FeMnPtPd<sub>2</sub>Ni<sub>3</sub> (Pm) | DFT (PBEsol) | cell volume per atom: 12.7 Å³/atom
CaFeOTe (P2<sub>1</sub>/m), under biaxial strain of -1% in the (001) plane | r2SCAN meta-GGA | unit-cell parameter a: 4.050 angstrom | b: 6.165 angstrom | unit cell dimension c: 6.767 angstrom | theoretical density: 4.934 g/cc | mean nearest-neighbour (NN) spacing: 2.289 angstrom | shortest Ca nearest-neighbour distance: 2.302 angstrom
Ta<sub>3</sub>NbW<sub>2</sub>Ag<sub>2</sub> (Pmm2) | HSE06 hybrid DFT | E<sub>f</sub>: 0.21 eV/atom
IrNiZn<sub>6</sub> (Pmm2) | HSE06 hybrid DFT | E<sub>f</sub>: -0.22 eV/atom